At the LDA level, LaY2NC2 (P-3m1, No. 164) (+2% biaxial strain in the (0001) plane, other dimensions held) shows an electronic DOS in a window of about ±0.2 eV centered on the Fermi energy of 1.123 states/eV per atom, an E_strained − E_unstrained of 11.14 meV per atom and an average in-plane stress (tensile positive) of 5.559 GPa.

At the HSE06 level, CdSnPAs (R3m, No. 160) shows an electronic DOS in a window of about ±0.2 eV centered on the Fermi energy of 0.032 states/eV per atom.

At the HISS level, Ba2Pd3 (Immm) shows an electronic DOS in a window of about ±0.2 eV centered on the Fermi energy of 0.188 states/eV per atom.

According to HSE06, Ti3ZrC2As2 (P3m1, No. 156) has an electronic DOS in a window of about ±0.2 eV centered on the Fermi energy of 0.528 states/eV per atom.